First-principles data

FePd2Ni5 in I4/mmm, neutral Ni vacancy (next to 4 Fe and 8 Ni), 32-atom cell by HSE (remark: doubtful: the run may have ended in a false, metastable or unconverged electronic or spin state) => density of states within about 0.4 eV of the Fermi level 0.330 states/eV per atom, spin polarisation near the Fermi level -25.91 %, net spin moment of the cell 31.41 μB, largest spin moment on one atom 3.459 μB
CrBO4 in I-4, neutral B interstitial, 30-atom cell by vdW-DF-cx => net spin moment of the cell 8 μB, largest spin moment on one atom 2.871 μB
NiZr₃ in No. 63 by HSEsol => calculated band gap 0.00 eV
Pt₂MnZr(100) slab in No. 119, 7.8 Å film by GGA-PBEsol => net moment 0.93 μB/atom
YScCuS2Te2O14 in P1 by r²SCAN => mean distance from Sc to its 8 nearest neighbours 2.295 Å
Ag₃AuMg in No. 15, Cu_Mg, 1 in 6 by r²SCAN => substitution energy 1.19 eV
Cd₄Mg₂SeTe₅ in No. 25, V_Te⁰ (site 2 of 5), 24-atom cell, from the pure elements by r2SCAN+D3(BJ) (remark: doubtful: it includes the strain energy of another functional's geometry) => defect formation energy 3.35 eV
ordered Mg₀.₂Zn₀.₈Se₀.₂Te₀.₁S₀.₇ in No. 6 by HSE => mean electron mass 0.19 m_e